Computed values

We ran HSE on titanium oxydibromide (P4/mmm) and found that its calculated band gap is 1.5 eV.

When ordered Mo0.75W0.25S2 (Imm2) is calculated with LDA (remark: doubtful: it includes the strain energy of another functional's geometry), the ΔEf is -1.1 eV atom⁻¹.

When VSiCSn (Pmm2) is calculated with GGA-PBE (remark: not the ground state), the ΔEf is 0.6 eV atom⁻¹.

We ran GGA-PBE on Ba3Ti2SnO9 (Amm2) (+0.8% uniaxial strain along [001]) and found that its distance from titanium to the furthest atom in its first coordination sphere is 2.177 Å and its mean strain normal to the load axis is -0.106 %.